formula & symmetry & case & method & remark & result \\
\hline
O interstitial in amorphous In-Zn-O (In:Zn = 2:1) & - & at a site where it rests at charge 0 as a peroxide ion, with O bonded to Zn at 2.03 Å, In at 2.18 Å, Zn at 2.44 Å, and O bonded to Zn at 2.09 Å, In at 2.28 Å, In at 2.56 Å & HSE06 & a learned potential made the glass; not checked against measurements, and a related check on crystals missed; the RPA puts such levels lower in energy; one site in one model & E$_{CBM}$ - E(0/2−) 0.34 eV \\
gas-phase reaction SiH4 → SiH2 + H2 & - & - & PBE0-D3(BJ) & - & 298 K reaction enthalpy 251.0 kJ mol⁻¹; reaction entropy at 298 K and 1 bar 133 J/(mol K) \\
h-TiAl$_2$ & - & cell chosen so that a < b & HSE06 & not checked against measurements & spin-summed Fermi surface area 16.3 Å⁻²; v$_F$ (Fermi-surface average) 6.45 ×10⁵ m/s; electronic density of states at the Fermi energy, N(E$_F$) 0.268 states/(eV atom) \\
the aqueous equilibrium [Bi(OH)(H2O)5]²⁺ ⇌ [Bi(OH)2(H2O)4]⁺ + H⁺ & - & - & ωB97M-V/SMD//B3LYP-D4 with no outer waters and a literature proton hydration energy & this method missed its lab check; the method's mean absolute error on like measurements is 4.1 log units & pKa value at 25 °C 0.5; standard free energy of reaction (ΔG°_r, 25 °C) 2.9 kJ mol⁻¹ \\
underdense amorphous InGaZnO$_4$ of density 5.53 g/cm³ & - & Ga atom (bonded to 4 O; 3.89 Å from the defect) at interstitial H (charge +1; as a hydroxyl; nearest metals Zn at 2.5 Å, Ga at 2.7 Å, In at 2.8 Å, Zn at 2.9 Å and Zn at 3.0 Å) & HSE06 on r2SCAN geometries & such values missed their lab check; a learned potential made the glass & nuclear quadrupole coupling constant C_Q of ⁷¹Ga -19.0 MHz \\
m-zirconia & - & Ge-on-Zr substitution, spin magnetic moments of 1 and 0 μB in charge states +1 and 0, respectively & HISS + one-dimensional multiphonon theory with HSE06 coupling & the host also self-traps holes; such values missed their lab check badly, and real capture can be far faster & direct multiphonon hole capture cross-section at 300 K, charge state 0 5.6e-16 cm² \\
appearance of F⁺ from gaseous SiF$_2$(NH$_2$)$_2$ under electron impact (co-products: SiF(NH$_2$)$_2$ + 2 e⁻) & - & - & B2GP-PLYP-D3(BJ)//ωB97X-D3(BJ) & not checked against measurements & thermochemical onset at 0 K 24.38 eV \\
tetragonal hafnium silicate (HfSiO$_4$) & No. 141 & vacant Si site, Q = 0, S = 1, ~C1 & DD-PBE0 on HSE06 geometries & a lower, rearranged state exists; the state is in doubt & total hafnium spin population 0.01 electrons; total oxygen spin population 1.99 electrons; total silicon spin population 0.00 electrons \\
amorphous SiO$_2$ with 4.1 OH groups/nm² & - & Cl atom (bonded to Nb; Cl-Nb 2.26 Å) of intact adsorbed NbCl5, coverage 0.69 × 10¹⁴ cm⁻² & PBEsol ΔSCF on r2SCAN+rVV10 geometries & not checked against measurements; one small patch, and a learned potential made the glass; the surface is metastable, as it has a lower form & E$_B$(Cl 2p3/2) − E$_B$(Cl 2p3/2 of gaseous NbCl$_5$, site bonded to Nb at 2.27 Å) -1.08 eV \\
ferroelectric t-BaTiO$_3$(001) (P4mm) between (001)-oriented iridium plates with no voltage across them & - & 16 cation planes thick, ending in TiO2 below and BaO above, fcc Ir strained to fit the film, abrupt single-domain model & r2SCAN+rVV10 & not checked against measurements; carriers spilled into the film in r2SCAN+rVV10, so barriers and fields reflect a pinned band edge, not the interface; such voltages were far off in lab checks, mostly with the wrong sign & built-in voltage (Φ$_{Bn}$,top − Φ$_{Bn}$,bottom)/q at D = 0 0.32 V \\
reaction SiHBr$_2$I(g) + e⁻ → SiHBrI⁺(g) + Br(g) + 2e⁻ & - & - & CCSD(T)//ωB97X-D3(BJ) & not checked against measurements & thermochemical onset at 0 K 11.25 eV \\
aqueous reaction HF + H8O12Si4 (SMILES O[Si]1(O)O[Si](O)(O)O[Si](O)(O)O[Si](O)(O)O1) → Si(OH)3(OSi(OH)2(OSi(OH)2(OSiF(OH)2))) & - & undissociated species, c = 1 mol/L, pure H2O as implicit solvent only & r2SCAN-D4/SMD//B3LYP-D4 & checked against only a few measurements; the continuum hydrates HF too weakly & Δ$_r$G(25 °C) -22.0 kJ mol⁻¹ \\